Simulation summary

RPBE//rev-vdW-DF2 run on decomposition SiFI* → SiF* + I* over MnP-structured RhSi (011), Si termination, axes b < a < c (remark: not checked against measurements) finished: reaction energy for separately adsorbed reactants and products = 0.09 eV
RPBE run on PtSi (space group Pnma), Co on Pt's site (remark: not checked against measurements; the crystal distorts easily, so it may depend on the cell) finished: E_f − E_f,min for Co sites, Pt-rich limit bounded by zero native defect formation energy = 0.00 eV, E_f − E_f,min for Co sites, Si-rich limit bounded by zero native defect formation energy = 0.00 eV, E_f − E_f,min for Co sites at mid-range chemical potentials = 0.00 eV
RPBE//rev-vdW-DF2 run on SiH2OC(CH3)(CHC(CH3)(O))* on mixed Co/Si-terminated CoSi(100) (remark: the same calculation in rev-vdW-DF2 missed its lab check) finished: E_f (vs. CH4(g), H2O(g), SiH4(g), H2(g)) = 4.91 eV
r2SCAN ΔSCF run on α-Al2O3 (space group No. 167), Sn incorporated on the Al sublattice, charge +1, atom: O with 3 Al at 1.85 to 2.02 Å and 1 Sn at 1.97 Å, 2.0 Å from the defect (remark: such values missed their lab check) finished: O 1s core-electron binding energy shift (ΔCEBE) relative to the pristine lattice = 0.85 eV, O 1s BE shift due to initial-state effects, relative to the perfect lattice = 1.14 eV, final-state relaxation contribution to the O 1s BE shift from the perfect-lattice value = -0.29 eV
DFT-PBEsol run on interstitial oxygen in the asymmetric (-5 -3 4)/(-3 2 1) boundary with 31° misorientation in θ-phase CuAl2, site ranked 1 of 88 from the most stable by a learned potential, 0.91 solute atoms per nm² (remark: not checked against measurements) finished: energy of segregation from the most favourable site in bulk CuAl2 (negative if exothermic) = -0.23 eV
DFT-r2SCAN run on 4H-SiC (space group P63mc), Sc on Si's site next to interstitial C, 4H polytype, charge -2, Cs symmetry, local vibrational mode: the highest of 3, mainly a stretch of C-C finished: vibrational frequency in the harmonic approximation = 1498 cm-1, harmonic frequency with ¹³C substituted for ¹²C at the defect C atom = 1470 cm-1, harmonic vibrational frequency with carbon-13 substituted for carbon-12 at a neighboring site 1.38 Å from the defect's carbon atom = 1470 cm-1
DFT-r2SCAN run on chlorine-modified silicon (100) (starting surface: clean, p(2×2) asymmetric dimers, amount added: 6.8 atoms/nm²), recoil ejection of Cl from the surface, kick along the outward normal to the Cl atom, which has 1 Cl-Si bond to the surface and is outermost, 1.18 nm² cell at 0 K (remark: Bader's method divides the host's own bonds unreliably) finished: mean Bader charge on the bonded Si neighbors before the kick = 0.67 e
r2SCAN+rVV10//rev-vdW-DF2 run on surface reaction AlBrCl₃* → AlCl₃* + Br* on the Al-terminated γ-TiAl(110) surface (remark: this method puts whole depositions too far uphill; the slab's lower magnetic state isn't used) finished: reaction energy for separately adsorbed reactants and products = -0.35 eV